First-principles data

Calculations on the Au_Si-H_i complex in c-Si (+1 charge state, S = 1/2, symmetry close to C1) with HSE yield a total gold spin population of 0.15 electrons, a total hydrogen spin population of 0.03 electrons and a total silicon spin population of 0.82 electrons.